aluminium nitride (AlN), nitrogen vacancy adjacent to a substitutional silicon impurity at the aluminum site, charge 0 by r2SCAN (remark: such values missed their lab check, which had only other elements) -> initial-state shift in Al 2p core-electron binding energy (ΔCEBE) from its perfect-crystal value, for a single atom 2.2 Å from the defect center 0.50 eV, Al 2p binding-energy shift from the defect-free crystal in the initial-state approximation (average of 2 atoms 2.4 Å from the defect center) 0.27 eV, Al 2p binding-energy shift from the defect-free crystal in the initial-state approximation (average of 3 atoms 3.2 Å from the defect center) 0.17 eV, initial-state shift in Al 2p core-electron binding energy (ΔCEBE) from its perfect-crystal value, for a single atom 4.0 Å from the defect center -0.10 eV